When K₅AgPb₃I₁₂ (No. 6) is calculated with HSEsol, the theoretical density is 4.11 g/cm3 and the ΔE vs. competing phases is 20 meV per atom.

We ran r²SCAN on Mg₁₆Zr₇SbO₃₂ (No. 10) and found that its mean atomic volume is 12.9 Å³/atom.

We ran r²SCAN on PtTi9O20 (Cmmm) and found that its incompressibility is 240 GPa.

We ran GGA-PBEsol on LiNi₂Si₂(001) (No. 139) (spin-unpolarized) and found that its vacuum work function is 3.52 eV.